Relaxed structures from a DFT study of Ru at the Σ9 (114)[1-10] symmetric tilt grain boundary in bcc W

They can include metastable forms and reference structures, such as a clean host or a free molecule. Learned potentials proposed many of the starting structures, and made any amorphous part.

A periodic cell (RuW135), relaxed in r2SCAN with the first 16 atoms held:
136
Lattice="8.9633 0 0 0 9.507 0 0 0 26.0919" pbc="T T T"
W 3.361 2.418 0.053
W 7.843 2.418 0.053
W 1.12 7.172 0.053
W 5.602 7.172 0.053
W 1.12 4.507 0.353
W 5.602 4.507 0.353
W 3.361 9.26 0.353
W 7.843 9.26 0.353
W 1.12 1.887 1.449
W 5.602 1.887 1.449
W 3.361 6.64 1.449
W 7.843 6.64 1.449
W 1.12 1.801 24.786
W 5.602 1.801 24.786
W 3.361 6.554 24.786
W 7.843 6.554 24.786
W 3.36 4.041 2.123
W 7.842 4.041 2.122
W 1.119 8.794 2.123
W 5.602 8.794 2.123
W 3.36 1.348 2.867
W 7.842 1.349 2.867
W 1.12 6.102 2.868
W 5.601 6.102 2.868
W 1.12 3.48 3.61
W 5.601 3.48 3.61
W 3.36 8.234 3.611
W 7.842 8.234 3.61
W 1.12 0.82 4.373
W 5.601 0.82 4.373
W 3.36 5.574 4.372
W 7.842 5.574 4.371
W 3.361 2.944 5.105
W 7.842 2.944 5.102
W 1.121 7.698 5.102
W 5.6 7.697 5.101
W 3.361 0.306 5.852
W 7.843 0.305 5.852
W 1.12 5.058 5.854
W 5.602 5.058 5.854
W 1.121 2.417 6.609
W 5.601 2.417 6.609
W 3.361 7.173 6.608
W 7.843 7.172 6.606
W 7.842 4.527 7.349
W 3.361 4.527 7.356
W 1.121 9.283 7.357
W 5.601 9.282 7.357
W 3.361 1.895 8.104
W 7.843 1.894 8.091
W 1.119 6.648 8.09
W 5.603 6.648 8.09
W 1.118 4.012 8.837
W 5.604 4.012 8.837
W 3.361 8.769 8.831
W 7.843 8.771 8.83
W 1.128 1.353 9.612
W 5.594 1.354 9.612
W 3.361 6.102 9.598
W 7.843 6.108 9.596
W 3.361 3.49 10.368
W 7.842 3.491 10.351
W 1.123 8.243 10.359
W 5.598 8.243 10.359
W 7.842 0.779 11.032
W 1.124 5.527 11.037
W 5.599 5.527 11.036
W 3.36 0.803 11.084
W 3.361 7.714 11.75
W 7.843 7.705 11.745
W 1.131 2.953 11.762
W 5.592 2.953 11.761
Ru 3.364 2.33 13.098
W 7.844 2.35 13.096
W 1.129 7.088 13.102
W 5.596 7.088 13.102
W 3.362 4.994 13.322
W 1.148 0.264 13.39
W 5.579 0.264 13.39
W 7.845 5.018 13.422
W 1.133 2.859 14.475
W 5.594 2.86 14.476
W 3.363 7.636 14.494
W 7.845 7.624 14.484
W 3.364 0.726 15.112
W 7.845 0.716 15.149
W 1.129 5.462 15.149
W 5.598 5.462 15.149
W 3.364 3.41 15.878
W 7.845 3.409 15.903
W 1.127 8.167 15.898
W 5.601 8.168 15.897
W 1.128 1.276 16.631
W 5.599 1.277 16.632
W 3.364 6.024 16.64
W 7.845 6.03 16.64
W 1.121 3.93 17.395
W 5.605 3.93 17.396
W 3.363 8.687 17.409
W 7.845 8.688 17.403
W 3.363 1.808 18.117
W 7.845 1.808 18.129
W 1.121 6.56 18.13
W 5.605 6.56 18.13
W 3.362 4.447 18.876
W 7.844 4.447 18.885
W 1.122 9.202 18.878
W 5.603 9.202 18.878
W 1.122 2.335 19.633
W 5.602 2.335 19.634
W 3.362 7.088 19.634
W 7.844 7.089 19.635
W 3.362 0.227 20.386
W 7.844 0.225 20.385
W 1.12 4.979 20.381
W 5.603 4.979 20.382
W 3.362 2.857 21.116
W 7.843 2.856 21.118
W 1.121 7.609 21.12
W 5.603 7.61 21.12
W 1.121 0.736 21.86
W 5.603 0.736 21.86
W 3.362 5.489 21.86
W 7.844 5.489 21.861
W 1.121 3.397 22.628
W 5.603 3.397 22.629
W 3.362 8.151 22.627
W 7.843 8.151 22.629
W 3.361 1.264 23.395
W 7.843 1.263 23.395
W 1.121 6.017 23.393
W 5.601 6.017 23.394
W 3.362 3.973 24.066
W 7.843 3.973 24.066
W 1.122 8.727 24.065
W 5.602 8.726 24.065

A periodic cell (RuW135), relaxed in r2SCAN with the first 16 atoms held:
136
Lattice="8.9633 0 0 0 9.507 0 0 0 26.0919" pbc="T T T"
W 3.361 2.418 0.053
W 7.843 2.418 0.053
W 1.12 7.172 0.053
W 5.602 7.172 0.053
W 1.12 4.507 0.353
W 5.602 4.507 0.353
W 3.361 9.26 0.353
W 7.843 9.26 0.353
W 1.12 1.887 1.449
W 5.602 1.887 1.449
W 3.361 6.64 1.449
W 7.843 6.64 1.449
W 1.12 1.801 24.786
W 5.602 1.801 24.786
W 3.361 6.554 24.786
W 7.843 6.554 24.786
W 3.36 4.043 2.12
W 7.842 4.043 2.118
W 1.119 8.796 2.12
W 5.602 8.797 2.119
W 3.36 1.352 2.865
W 7.842 1.352 2.866
W 1.12 6.104 2.863
W 5.6 6.104 2.863
W 1.119 3.484 3.608
W 5.602 3.484 3.608
W 3.36 8.238 3.606
W 7.842 8.238 3.604
W 1.119 0.826 4.369
W 5.601 0.825 4.369
W 3.36 5.577 4.369
W 7.842 5.577 4.37
W 3.36 2.949 5.102
W 7.842 2.951 5.094
W 1.119 7.703 5.096
W 5.601 7.704 5.096
W 3.36 0.312 5.846
W 7.842 0.312 5.847
W 1.119 5.066 5.846
W 5.601 5.066 5.846
W 1.122 2.425 6.605
W 5.599 2.425 6.605
W 3.361 7.178 6.595
W 7.842 7.18 6.599
W 7.842 4.535 7.349
W 1.123 9.292 7.347
W 5.597 9.291 7.347
W 3.36 4.535 7.354
W 3.36 1.901 8.097
W 7.842 1.908 8.076
W 1.116 6.659 8.081
W 5.605 6.659 8.082
W 1.122 4.027 8.825
W 5.599 4.027 8.825
W 3.361 8.761 8.798
W 7.842 8.784 8.823
W 1.134 1.366 9.599
W 5.586 1.366 9.599
W 3.36 6.136 9.596
W 7.842 6.122 9.595
W 1.124 8.266 10.345
W 5.596 8.266 10.345
W 3.36 3.537 10.355
W 7.842 3.497 10.357
Ru 3.358 0.787 10.991
W 7.842 0.795 11.003
W 1.128 5.547 11.022
W 5.593 5.547 11.022
W 1.123 2.952 11.737
W 5.598 2.952 11.737
W 7.843 7.722 11.739
W 3.36 7.779 11.742
W 3.362 2.257 13.051
W 7.843 2.339 13.09
W 1.135 7.103 13.089
W 5.588 7.103 13.089
W 3.361 4.954 13.386
W 7.844 5.01 13.415
W 1.094 0.241 13.463
W 5.63 0.241 13.464
W 1.134 2.853 14.483
W 5.591 2.853 14.484
W 3.362 7.609 14.488
W 7.844 7.608 14.491
W 1.126 5.457 15.147
W 5.599 5.457 15.148
W 3.363 0.702 15.17
W 7.845 0.71 15.159
W 3.363 3.396 15.894
W 7.845 3.402 15.9
W 1.122 8.152 15.909
W 5.604 8.152 15.91
W 3.363 6.018 16.645
W 7.844 6.02 16.646
W 1.122 1.27 16.653
W 5.604 1.27 16.653
W 1.122 3.927 17.406
W 5.603 3.927 17.406
W 3.363 8.679 17.412
W 7.844 8.679 17.41
W 3.363 1.804 18.137
W 7.844 1.804 18.135
W 1.123 6.555 18.135
W 5.603 6.554 18.135
W 3.362 4.442 18.884
W 7.844 4.444 18.884
W 1.121 9.197 18.889
W 5.603 9.197 18.89
W 1.12 2.332 19.642
W 5.603 2.332 19.642
W 3.361 7.083 19.642
W 7.843 7.084 19.641
W 3.361 0.222 20.389
W 7.843 0.222 20.389
W 1.121 4.975 20.388
W 5.602 4.975 20.388
W 3.361 2.854 21.124
W 7.843 2.853 21.124
W 1.12 7.607 21.125
W 5.602 7.607 21.125
W 1.121 0.733 21.866
W 5.603 0.733 21.866
W 3.362 5.486 21.864
W 7.844 5.487 21.864
W 1.121 3.396 22.632
W 5.603 3.396 22.632
W 3.362 8.149 22.632
W 7.843 8.149 22.632
W 3.361 1.262 23.398
W 7.843 1.262 23.397
W 1.121 6.015 23.398
W 5.602 6.015 23.398
W 3.362 3.973 24.069
W 7.843 3.973 24.068
W 1.121 8.726 24.069
W 5.602 8.726 24.069

A periodic cell (RuW135), relaxed in r2SCAN with the first 16 atoms held:
136
Lattice="8.9633 0 0 0 9.507 0 0 0 26.0919" pbc="T T T"
W 3.361 2.418 0.053
W 7.843 2.418 0.053
W 1.12 7.172 0.053
W 5.602 7.172 0.053
W 1.12 4.507 0.353
W 5.602 4.507 0.353
W 3.361 9.26 0.353
W 7.843 9.26 0.353
W 1.12 1.887 1.449
W 5.602 1.887 1.449
W 3.361 6.64 1.449
W 7.843 6.64 1.449
W 1.12 1.801 24.786
W 5.602 1.801 24.786
W 3.361 6.554 24.786
W 7.843 6.554 24.786
W 3.361 4.039 2.121
W 7.842 4.039 2.12
W 1.12 8.794 2.123
W 5.601 8.793 2.123
W 3.36 1.347 2.866
W 7.842 1.347 2.867
W 1.12 6.099 2.866
W 5.601 6.099 2.865
W 1.119 3.478 3.611
W 5.601 3.477 3.608
W 3.36 8.23 3.608
W 7.842 8.23 3.608
W 1.119 0.815 4.371
W 5.601 0.816 4.371
W 3.361 5.57 4.372
W 7.841 5.57 4.371
W 3.36 2.939 5.1
W 7.843 2.938 5.1
W 1.12 7.69 5.102
W 5.601 7.693 5.1
W 5.601 5.054 5.846
W 3.36 0.3 5.85
W 7.842 0.299 5.85
W 1.12 5.05 5.854
W 1.12 2.41 6.608
W 5.602 2.411 6.601
W 3.359 7.163 6.603
W 7.844 7.163 6.603
W 3.359 4.52 7.352
W 7.844 4.52 7.352
W 1.119 9.273 7.353
W 5.601 9.274 7.351
W 3.357 1.886 8.094
W 7.846 1.886 8.094
W 1.12 6.634 8.097
W 5.601 6.642 8.084
W 1.12 3.997 8.838
W 5.601 4.009 8.817
W 3.358 8.763 8.829
W 7.845 8.763 8.829
W 1.12 1.342 9.608
W 5.601 1.344 9.594
W 3.352 6.089 9.599
W 7.85 6.089 9.599
W 3.378 3.479 10.354
W 7.824 3.478 10.354
W 1.119 8.238 10.355
W 5.601 8.237 10.354
W 3.354 0.769 11.035
W 7.848 0.769 11.035
W 5.601 5.524 11.022
W 1.12 5.47 11.063
Ru 1.12 2.932 11.712
W 5.601 2.945 11.737
W 3.359 7.69 11.736
W 7.844 7.689 11.736
W 3.348 2.36 13.08
W 7.857 2.361 13.08
W 1.121 7.093 13.092
W 5.602 7.096 13.091
W 1.123 0.253 13.373
W 5.603 0.276 13.401
W 3.387 5.022 13.418
W 7.821 5.022 13.421
W 1.122 2.903 14.441
W 5.604 2.88 14.487
W 3.361 7.639 14.489
W 7.846 7.639 14.488
W 3.358 0.737 15.138
W 7.85 0.737 15.137
W 1.122 5.482 15.161
W 5.604 5.481 15.16
W 3.357 3.419 15.892
W 7.851 3.419 15.893
W 1.123 8.176 15.9
W 5.604 8.178 15.898
W 1.122 1.291 16.629
W 5.604 1.289 16.639
W 3.363 6.042 16.646
W 7.845 6.042 16.646
W 1.122 3.942 17.398
W 5.604 3.943 17.408
W 3.363 8.701 17.405
W 7.844 8.701 17.405
W 3.361 1.819 18.127
W 7.846 1.819 18.126
W 1.122 6.572 18.134
W 5.603 6.572 18.134
W 3.362 4.457 18.882
W 7.844 4.456 18.882
W 1.121 9.212 18.88
W 5.603 9.213 18.881
W 1.121 2.343 19.635
W 5.602 2.343 19.636
W 3.362 7.098 19.637
W 7.842 7.098 19.638
W 3.361 0.234 20.386
W 7.843 0.234 20.386
W 1.121 4.987 20.384
W 5.602 4.987 20.387
W 3.361 2.863 21.12
W 7.843 2.863 21.12
W 1.121 7.617 21.121
W 5.602 7.617 21.121
W 1.121 0.741 21.861
W 5.603 0.741 21.862
W 3.362 5.495 21.862
W 7.844 5.495 21.862
W 1.121 3.401 22.63
W 5.603 3.401 22.63
W 3.362 8.155 22.631
W 7.843 8.155 22.631
W 3.361 1.266 23.396
W 7.843 1.267 23.395
W 1.12 6.02 23.395
W 5.602 6.02 23.396
W 3.361 3.975 24.067
W 7.844 3.975 24.067
W 1.121 8.729 24.067
W 5.603 8.729 24.067

A periodic cell (RuW135), relaxed in r2SCAN with the first 16 atoms held:
136
Lattice="8.9633 0 0 0 9.507 0 0 0 26.0919" pbc="T T T"
W 3.361 2.418 0.053
W 7.843 2.418 0.053
W 1.12 7.172 0.053
W 5.602 7.172 0.053
W 1.12 4.507 0.353
W 5.602 4.507 0.353
W 3.361 9.26 0.353
W 7.843 9.26 0.353
W 1.12 1.887 1.449
W 5.602 1.887 1.449
W 3.361 6.64 1.449
W 7.843 6.64 1.449
W 1.12 1.801 24.786
W 5.602 1.801 24.786
W 3.361 6.554 24.786
W 7.843 6.554 24.786
W 3.361 4.039 2.123
W 7.843 4.039 2.123
W 1.12 8.793 2.122
W 5.601 8.794 2.122
W 3.359 1.347 2.868
W 7.843 1.347 2.868
W 1.12 6.099 2.865
W 5.601 6.1 2.865
W 1.12 3.476 3.611
W 5.601 3.476 3.609
W 3.36 8.231 3.609
W 7.842 8.231 3.609
W 1.12 0.815 4.372
W 5.601 0.816 4.371
W 3.36 5.569 4.372
W 7.843 5.569 4.372
W 3.359 2.937 5.102
W 7.843 2.937 5.103
W 1.12 7.692 5.102
W 5.602 7.693 5.1
W 5.602 5.052 5.848
W 3.361 0.3 5.853
W 7.843 0.3 5.853
W 1.12 5.052 5.851
W 1.12 2.41 6.609
W 5.602 2.41 6.605
W 3.36 7.164 6.603
W 7.844 7.164 6.603
W 5.601 9.273 7.349
W 3.36 4.518 7.356
W 7.844 4.518 7.356
W 1.12 9.275 7.356
W 3.36 1.885 8.098
W 7.843 1.885 8.098
W 1.12 6.638 8.09
W 5.602 6.639 8.087
W 1.12 4.002 8.841
W 5.602 4.006 8.826
W 3.361 8.76 8.831
W 7.843 8.76 8.831
W 1.12 1.346 9.62
W 5.601 1.347 9.592
W 3.362 6.093 9.591
W 7.841 6.093 9.591
W 1.12 8.217 10.345
W 5.601 8.236 10.349
W 3.356 3.478 10.372
W 7.847 3.478 10.372
W 1.12 5.526 11.041
W 5.602 5.516 11.037
W 3.361 0.773 11.058
W 7.842 0.773 11.059
W 5.602 2.933 11.74
W 3.366 7.683 11.739
W 7.838 7.684 11.739
W 1.121 2.957 11.81
W 1.121 0.255 12.921
W 3.361 2.335 13.127
W 7.845 2.334 13.128
W 1.122 7.093 13.115
W 5.603 7.102 13.093
W 5.604 0.27 13.394
W 3.365 5.004 13.399
W 7.842 5.003 13.397
Ru 1.121 2.865 14.51
W 5.603 2.882 14.49
W 3.354 7.644 14.488
W 7.852 7.643 14.488
W 1.121 5.442 15.14
W 3.342 0.734 15.168
W 7.862 0.734 15.168
W 5.603 5.488 15.159
W 3.373 3.423 15.895
W 7.833 3.423 15.896
W 1.121 8.196 15.896
W 5.603 8.18 15.894
W 1.122 1.29 16.641
W 5.603 1.285 16.638
W 3.358 6.038 16.634
W 7.849 6.037 16.634
W 1.121 3.937 17.387
W 5.603 3.947 17.411
W 3.36 8.702 17.404
W 7.845 8.702 17.405
W 3.357 1.823 18.13
W 7.849 1.824 18.13
W 1.121 6.569 18.124
W 5.603 6.576 18.133
W 3.361 4.458 18.881
W 7.844 4.458 18.881
W 1.121 9.209 18.883
W 5.602 9.213 18.88
W 1.12 2.344 19.633
W 5.602 2.345 19.637
W 3.361 7.097 19.636
W 7.842 7.097 19.636
W 3.362 0.234 20.386
W 7.842 0.233 20.386
W 1.12 4.984 20.378
W 5.602 4.989 20.387
W 3.362 2.865 21.121
W 7.842 2.865 21.12
W 1.12 7.615 21.12
W 5.602 7.618 21.12
W 1.121 0.741 21.861
W 5.602 0.741 21.862
W 3.362 5.497 21.86
W 7.843 5.496 21.86
W 1.121 3.403 22.629
W 5.602 3.402 22.628
W 3.362 8.155 22.631
W 7.842 8.155 22.631
W 3.361 1.267 23.395
W 7.842 1.267 23.395
W 1.12 6.021 23.391
W 5.602 6.02 23.395
W 3.362 3.975 24.068
W 7.843 3.975 24.068
W 1.121 8.729 24.066
W 5.602 8.729 24.067

A periodic cell (RuW135), relaxed in r2SCAN with the first 16 atoms held:
136
Lattice="8.9633 0 0 0 9.507 0 0 0 26.0919" pbc="T T T"
W 3.361 2.418 0.053
W 7.843 2.418 0.053
W 1.12 7.172 0.053
W 5.602 7.172 0.053
W 1.12 4.507 0.353
W 5.602 4.507 0.353
W 3.361 9.26 0.353
W 7.843 9.26 0.353
W 1.12 1.887 1.449
W 5.602 1.887 1.449
W 3.361 6.64 1.449
W 7.843 6.64 1.449
W 1.12 1.801 24.786
W 5.602 1.801 24.786
W 3.361 6.554 24.786
W 7.843 6.554 24.786
W 3.361 4.033 2.122
W 7.843 4.033 2.122
W 1.121 8.786 2.123
W 5.603 8.786 2.123
W 3.361 1.335 2.862
W 7.842 1.335 2.864
W 1.12 6.088 2.863
W 5.602 6.088 2.863
W 1.121 3.463 3.608
W 5.602 3.463 3.608
W 3.361 8.216 3.607
W 7.843 8.215 3.608
W 1.12 0.798 4.366
W 5.603 0.798 4.365
W 3.361 5.551 4.367
W 7.843 5.551 4.367
W 3.361 2.916 5.098
W 7.843 2.916 5.099
W 1.12 7.669 5.099
W 5.603 7.669 5.099
W 3.362 0.274 5.847
W 7.843 0.275 5.847
W 1.121 5.027 5.848
W 5.603 5.028 5.848
W 1.12 2.383 6.596
W 5.603 2.384 6.596
W 3.362 7.135 6.596
W 7.843 7.135 6.597
W 1.121 9.243 7.345
W 5.602 9.243 7.345
W 3.361 4.488 7.35
W 7.843 4.49 7.351
W 3.362 1.849 8.095
W 7.843 1.85 8.097
W 1.122 6.601 8.097
W 5.601 6.6 8.097
W 1.122 3.966 8.831
W 5.602 3.966 8.831
W 3.362 8.718 8.825
W 7.844 8.718 8.826
W 1.121 1.306 9.581
W 5.603 1.306 9.581
W 3.362 6.053 9.589
W 7.843 6.055 9.589
W 3.362 3.425 10.343
W 7.844 3.432 10.338
W 1.121 8.182 10.328
W 5.604 8.182 10.328
W 3.362 0.727 11.058
W 7.844 0.734 11.068
W 1.125 5.482 11.079
W 5.598 5.481 11.08
W 3.362 7.63 11.747
W 7.844 7.628 11.744
W 1.134 2.873 11.751
W 5.59 2.873 11.751
W 1.095 0.251 12.774
W 5.628 0.251 12.772
W 7.844 5.019 12.821
W 3.361 4.963 12.863
W 7.845 2.341 13.143
W 1.137 7.106 13.143
W 5.588 7.106 13.143
W 3.363 2.262 13.18
W 1.125 2.931 14.499
W 5.599 2.931 14.499
W 7.844 7.703 14.497
W 3.362 7.765 14.495
Ru 3.36 0.765 15.236
W 7.843 0.773 15.223
W 1.129 5.524 15.202
W 5.594 5.524 15.201
W 3.362 3.511 15.882
W 7.843 3.47 15.878
W 1.125 8.237 15.891
W 5.599 8.238 15.891
W 1.135 1.332 16.634
W 5.588 1.332 16.634
W 3.362 6.103 16.634
W 7.843 6.088 16.638
W 1.123 3.989 17.411
W 5.6 3.989 17.411
W 3.362 8.723 17.44
W 7.843 8.747 17.412
W 3.362 1.857 18.134
W 1.118 6.614 18.149
W 5.606 6.615 18.149
W 7.844 1.863 18.155
W 3.362 4.489 18.88
W 7.843 4.489 18.884
W 1.125 9.246 18.886
W 5.599 9.246 18.886
W 1.123 2.375 19.633
W 5.6 2.375 19.633
W 3.362 7.126 19.643
W 7.844 7.13 19.638
W 3.362 0.26 20.39
W 7.844 0.26 20.39
W 1.121 5.014 20.39
W 5.603 5.014 20.39
W 3.362 2.889 21.12
W 7.843 2.89 21.129
W 1.12 7.642 21.128
W 5.603 7.643 21.128
W 1.121 0.762 21.863
W 5.603 0.762 21.863
W 3.362 5.514 21.862
W 7.844 5.514 21.861
W 1.12 3.417 22.631
W 5.603 3.417 22.631
W 3.362 8.17 22.635
W 7.844 8.17 22.637
W 3.362 1.28 23.395
W 7.843 1.279 23.394
W 1.122 6.03 23.398
W 5.602 6.03 23.398
W 3.363 3.982 24.07
W 7.844 3.982 24.073
W 1.121 8.736 24.071
W 5.603 8.736 24.071

A periodic cell (RuW136), relaxed in r2SCAN with the first 16 atoms held:
137
Lattice="8.9633 0 0 0 9.507 0 0 0 26.0919" pbc="T T T"
W 3.361 2.418 0.053
W 7.843 2.418 0.053
W 1.12 7.172 0.053
W 5.602 7.172 0.053
W 1.12 4.507 0.353
W 5.602 4.507 0.353
W 3.361 9.26 0.353
W 7.843 9.26 0.353
W 1.12 1.887 1.449
W 5.602 1.887 1.449
W 3.361 6.64 1.449
W 7.843 6.64 1.449
W 1.12 1.801 24.786
W 5.602 1.801 24.786
W 3.361 6.554 24.786
W 7.843 6.554 24.786
W 3.36 4.04 2.107
W 7.842 4.041 2.108
W 1.119 8.794 2.104
W 5.602 8.795 2.105
W 3.36 1.344 2.849
W 7.842 1.343 2.85
W 1.118 6.096 2.852
W 5.601 6.097 2.853
W 1.119 3.476 3.59
W 5.601 3.476 3.591
W 3.359 8.23 3.586
W 7.841 8.23 3.591
W 5.601 0.814 4.35
W 3.36 5.566 4.347
W 7.841 5.566 4.35
W 1.118 0.815 4.35
W 3.359 2.936 5.071
W 7.841 2.937 5.076
W 1.116 7.691 5.066
W 5.602 7.691 5.068
W 3.36 0.296 5.817
W 7.841 0.297 5.822
W 1.117 5.049 5.822
W 5.602 5.049 5.822
W 1.115 2.408 6.567
W 5.603 2.408 6.569
W 3.36 7.165 6.557
W 7.839 7.163 6.571
W 3.357 4.513 7.302
W 7.84 4.518 7.32
W 1.113 9.27 7.314
W 5.604 9.271 7.316
W 3.36 1.881 8.041
W 1.113 6.641 8.03
W 5.601 6.641 8.034
W 7.84 1.887 8.061
W 1.117 3.99 8.791
W 5.597 3.989 8.785
W 3.358 8.764 8.775
W 7.84 8.755 8.793
W 1.114 1.324 9.531
W 5.605 1.327 9.535
W 3.355 6.116 9.509
W 7.837 6.097 9.562
W 3.354 3.468 10.292
W 1.118 8.229 10.318
W 5.601 8.238 10.314
W 7.833 3.475 10.35
W 1.192 5.562 10.918
W 5.494 5.566 10.933
W 3.364 0.759 10.978
W 7.846 0.764 11.021
W 1.167 2.837 11.689
W 5.56 2.867 11.699
W 3.349 7.729 11.699
W 7.838 7.685 11.728
W 3.362 2.305 13.09
W 7.846 2.352 13.102
Ru 0.177 4.771 13.11
W 6.794 4.91 13.1
W 1.186 7.175 13.105
W 5.564 7.212 13.104
W 3.492 4.978 13.346
W 1.121 0.28 13.446
W 5.605 0.318 13.472
W 1.169 2.833 14.542
W 5.57 2.852 14.546
W 7.853 7.599 14.511
W 3.357 7.673 14.523
W 3.365 0.727 15.22
W 7.851 0.72 15.18
W 1.2 5.527 15.297
W 5.518 5.528 15.29
W 7.845 3.442 15.897
W 1.123 8.172 15.947
W 5.614 8.184 15.942
W 3.363 3.418 15.95
W 1.121 1.274 16.695
W 5.611 1.278 16.694
W 7.847 6.044 16.697
W 3.367 6.06 16.72
W 1.125 3.934 17.45
W 7.846 8.697 17.441
W 5.607 3.93 17.462
W 3.365 8.702 17.454
W 3.365 1.818 18.182
W 7.848 1.824 18.16
W 1.121 6.582 18.201
W 5.607 6.582 18.198
W 3.363 4.454 18.929
W 7.846 4.458 18.916
W 1.12 9.214 18.924
W 5.61 9.215 18.921
W 1.12 2.345 19.673
W 5.607 2.345 19.671
W 3.366 7.102 19.682
W 7.844 7.101 19.674
W 3.364 0.234 20.416
W 7.845 0.234 20.411
W 1.122 4.987 20.419
W 5.606 4.987 20.421
W 7.845 2.864 21.149
W 3.364 2.863 21.153
W 1.122 7.622 21.158
W 5.605 7.621 21.157
W 1.123 0.743 21.886
W 5.605 0.741 21.886
W 3.363 5.495 21.887
W 7.845 5.495 21.885
W 1.122 3.404 22.651
W 5.604 3.404 22.65
W 3.362 8.158 22.657
W 7.845 8.158 22.653
W 3.362 1.268 23.41
W 7.844 1.268 23.407
W 1.12 6.018 23.414
W 5.603 6.019 23.413
W 3.363 3.977 24.082
W 7.843 3.977 24.082
W 1.121 8.734 24.087
W 5.605 8.735 24.087

A periodic cell (RuW135), relaxed in r2SCAN with the first 16 atoms held:
136
Lattice="8.9633 0 0 0 9.507 0 0 0 26.0919" pbc="T T T"
W 3.361 2.418 0.053
W 7.843 2.418 0.053
W 1.12 7.172 0.053
W 5.602 7.172 0.053
W 1.12 4.507 0.353
W 5.602 4.507 0.353
W 3.361 9.26 0.353
W 7.843 9.26 0.353
W 1.12 1.887 1.449
W 5.602 1.887 1.449
W 3.361 6.64 1.449
W 7.843 6.64 1.449
W 1.12 1.801 24.786
W 5.602 1.801 24.786
W 3.361 6.554 24.786
W 7.843 6.554 24.786
W 3.36 4.042 2.119
W 7.843 4.042 2.119
W 1.119 8.795 2.119
W 5.601 8.795 2.119
W 3.36 1.349 2.863
W 7.841 1.349 2.864
W 1.119 6.103 2.865
W 5.601 6.103 2.864
W 1.119 3.482 3.606
W 5.601 3.482 3.606
W 3.36 8.234 3.605
W 7.842 8.234 3.605
W 1.12 0.821 4.368
W 5.601 0.82 4.368
W 3.36 5.574 4.368
W 7.842 5.575 4.368
W 3.361 2.946 5.095
W 7.842 2.946 5.096
W 1.12 7.697 5.096
W 5.601 7.698 5.095
W 3.361 0.306 5.843
W 7.842 0.306 5.843
W 1.12 5.059 5.847
W 5.602 5.059 5.846
W 1.12 2.42 6.597
W 5.602 2.418 6.598
W 3.361 7.171 6.599
W 7.843 7.172 6.599
W 3.36 4.528 7.347
W 7.842 4.528 7.347
W 1.12 9.281 7.343
W 5.601 9.281 7.346
W 3.361 1.898 8.077
W 7.842 1.898 8.078
W 1.12 6.648 8.087
W 5.602 6.647 8.081
W 1.12 4.02 8.828
W 5.602 4.019 8.826
W 3.361 8.771 8.818
W 7.842 8.771 8.819
W 1.12 1.355 9.574
W 5.601 1.354 9.593
W 3.358 6.106 9.593
W 7.844 6.107 9.593
W 5.601 8.236 10.35
W 3.356 3.488 10.354
W 7.847 3.488 10.354
W 1.119 8.247 10.357
W 3.363 0.78 11.007
W 7.839 0.78 11.008
W 5.602 5.534 11.025
W 1.12 5.538 11.056
W 1.12 2.923 11.737
W 5.602 2.95 11.747
W 3.373 7.705 11.739
W 7.83 7.705 11.739
W 3.352 2.335 13.1
W 7.854 2.334 13.1
W 1.121 7.145 13.105
W 5.602 7.086 13.103
W 5.603 0.244 13.428
W 3.343 5.001 13.392
W 7.864 5 13.39
Ru 1.122 0.221 13.567
W 1.123 2.903 14.502
W 5.604 2.866 14.487
W 3.367 7.625 14.494
W 7.839 7.624 14.494
W 1.122 5.487 15.144
W 3.359 0.722 15.169
W 7.849 0.722 15.17
W 5.604 5.471 15.165
W 3.359 3.416 15.907
W 7.849 3.416 15.907
W 1.123 8.169 15.915
W 5.604 8.171 15.906
W 3.363 6.035 16.649
W 7.845 6.035 16.648
W 1.122 1.286 16.657
W 5.604 1.281 16.65
W 1.122 3.941 17.414
W 5.604 3.94 17.409
W 3.362 8.693 17.412
W 7.845 8.694 17.412
W 3.362 1.813 18.137
W 7.845 1.813 18.137
W 1.122 6.562 18.144
W 5.604 6.567 18.14
W 3.363 4.452 18.891
W 7.843 4.452 18.891
W 1.121 9.205 18.887
W 5.603 9.206 18.89
W 1.121 2.339 19.643
W 5.602 2.34 19.645
W 3.362 7.093 19.643
W 7.842 7.093 19.643
W 3.362 0.23 20.392
W 7.843 0.23 20.392
W 1.121 4.984 20.391
W 5.603 4.982 20.39
W 3.363 2.861 21.124
W 7.843 2.861 21.124
W 1.121 7.613 21.128
W 5.602 7.614 21.127
W 1.122 0.739 21.865
W 5.603 0.739 21.866
W 3.363 5.492 21.867
W 7.844 5.492 21.867
W 1.121 3.401 22.633
W 5.603 3.4 22.634
W 3.362 8.153 22.634
W 7.843 8.153 22.634
W 3.361 1.265 23.398
W 7.843 1.265 23.399
W 1.12 6.019 23.396
W 5.602 6.019 23.398
W 3.361 3.974 24.07
W 7.844 3.974 24.069
W 1.121 8.728 24.07
W 5.603 8.729 24.07
